Computed values

crystal	symmetry	case	functional	remark	result
amorphous indium-zinc oxide (1:3 In:Zn)	-	metal with a share of the trapped electrons at an O vacancy (charge 0)	HSE06 ΔSCF on r2SCAN geometries	not checked against measurements; a learned potential made the glass; most sites may ionize in a larger cell; some sites include a lasting rearrangement of the glass	core-level In 3d binding-energy shift (relative to its element's mean in the defect-free film, mean over 14 sites where that is In) -0.41 eV; core-level In 3d binding-energy shift (relative to its element's mean in the defect-free film, lowest of 14 sites where that is In) -0.70 eV; core-level In 3d binding-energy shift (relative to its element's mean in the defect-free film, highest of 14 sites where that is In) 0.10 eV; scatter (1σ) of the core-level In 3d binding-energy shift (over 14 sites where that is In) 0.25 eV; core-level In 3d binding-energy shift (relative to its element's mean in the defect-free film, mean over the 10 sites where it's bonded to 4 O) -0.35 eV; core-level In 3d binding-energy shift (relative to its element's mean in the defect-free film, mean over the 3 sites where it's bonded to 5 O) -0.60 eV
conversion of [WO(OH)₃(H₂O)₂] to [WOF(OH)₂(H₂O)₂] in water with uptake of HF and release of H₂O	-	-	PBE0-D3(BJ)/SMD//B3LYP-D4 with 12 explicit outer waters	not checked against measurements, and ωB97M-V/SMD's mean absolute error on binding constants is 1.8 log units	log10 of the equilibrium constant at 25 °C 4.3
a C dangling bond (backed by three Si) near the interface of Al2O3 on 4H-SiC(0001)	-	1.0 Å into the 4H-SiC from interface 2, the C face, (000-1), of 4H-SiC against Al2O3, total charge 0, reaction: among the atoms of C• + H2, a step that breaks C-H and Al-H and forms C-H, Al-H and Al-H	DFT-r2SCAN	one path at one site in one model; an end point may not be fully relaxed; the path dips below its start; the same calculation in HSE06 missed its lab check	energy of the initial state relative to the neutral dangling bond alone and H2 in the gas 1.41 eV
wurtzite GaN doped with Sc (33.3% of all cation sites), with the dopants filling adjacent c-planes in sequence	-	σ = 0, Ga₃₂Sc₁₆N₄₈ supercell	r2SCAN+rVV10	this method missed its lab check	optical permittivity perpendicular to c 5.85; optical permittivity along c 5.82
TaP	I41md	free-standing 1.2 nm diameter [100] nanowire, 24 atoms per repeat, as Ta12P12, 300 K, current along the wire	DFT-r2SCAN	not checked against measurements; magnetic here, unlike the bulk, perhaps spuriously; functionals differ widely on its moments; not relaxed again in its lowest spin state; another spin state competes; the k-mesh may miscount a channel	ballistic conductance 4.60 G₀; ballistic conductance per cross-sectional area 0.314 ×10¹⁵ S/m²; ratio to the bulk's ballistic conductance per area 6.14; ratio to the bulk's conductivity (at the same constant relaxation time) 3.36; share of the ballistic conductance in the majority spin channel 49 %
Ir	Fm3̄m, #225	suspended 1.24 nm diameter [110]-oriented nanowire, 23 atoms in one repeat length	PBEsol + non-self-consistent spin-orbit coupling on rescaled r2SCAN geometries	functionals differ widely on its moments; its moments gain little, and may vanish with more k-points	density of states at the Fermi level 1.49 states/(eV atom)
clean W(110)	-	reaction Hf(NMe2)4 → C8H23HfN4* + H* (by C-H scission; Hf(NMe2)4 = tetrakis(dimethylamido)hafnium) at a full inhibitor layer of aniline (bound by aniline → C6H6N* + ½ H2; 2.0 per nm²), less one molecule per cell,, slab cell with a surface area of 1.48 nm²	r2SCAN+rVV10	an unconfirmed saddle	Bader charge of the reacting W atom at the transition state 0.17 e; Bader charge of the reacting C atom at the transition state 0.12 e; Bader charge of the reacting H atom at the transition state -0.20 e
the gas-phase dissociation HfCl2Br2 → HfClBr2 + Cl	-	-	r2SCAN-D4//ωB97X-D3(BJ)	not checked against measurements	bond dissociation energy at 0 K 5.24 eV
RhSi	Pnma, #62	off-stoichiometric, +0.2 at.% Rh	r2SCAN + transition-state theory with r2SCAN vibrations	this method missed its lab check on diffusion in compounds; a lower path may exist	Arrhenius activation energy at 300 °C of the net-transport (not tracer) diffusivity of Rh (along a) 1.51 eV; log10 of the net-transport (not tracer) diffusivity of Rh in cm²/s at 100 °C (along a) -26.6; log10 of the net-transport (not tracer) diffusivity of Rh in cm²/s at 300 °C (along a) -19.5; log10 of the net-transport (not tracer) diffusivity of Rh in cm²/s at 400 °C (along a) -17.5; prefactor of the net-transport (not tracer) diffusivity of Rh (along a) 6e-07 cm²/s; activation volume of the net-transport (not tracer) diffusivity of Rh (along a) 0.63 atomic volumes
otherwise H-covered Si(110)	-	reaction Si2H5* + H* → SiH2* + SiH4(g) (elimination from an adsorbed fragment; the group's SiH3 leaves with the other site's H, and its Si atom bonds to that site) at two bonded surface atoms (Ge-Si2H5 and Ge-H), 1.25 nm² cell	r2SCAN+rVV10	its k-points omit Γ, so the gap may be too wide	lowest unoccupied level of the slab (after the step, with any gaseous product gone, relative to vacuum) -3.18 eV
Si_3≡Si• centre near the interface of SiO₂ on Si₀.₇₅Ge₀.₂₅(001) strained to Si	-	0.8 Å into the Si0.75Ge0.25 from interface 2, total charge -1, reaction: Si-H + H in a bond of the channel → bare Si + H2	HISS	one path at one site in one model; the bonds that change differ from those named; the reactants have a lower arrangement; the products have a lower arrangement; the same calculation in HSE06 missed its lab check	reaction energy (final less initial state) 0.45 eV
single Pt atom adsorbed on the pristine β-Mo₂N(001) surface	-	-	transition-state theory on r2SCAN+rVV10 with rev-vdW-DF2's prefactor	this method missed its lab check on barriers; the slab's magnetism may be an artefact	rate per path of hopping in the second easiest direction (25 °C) 2.9e-17 s⁻¹; rate per path of hopping in the second easiest direction (100 °C) 2.1e-11 s⁻¹; rate per path of hopping in the second easiest direction (250 °C) 9.7e-05 s⁻¹; rate per path of hopping in the second easiest direction (400 °C) 0.48 s⁻¹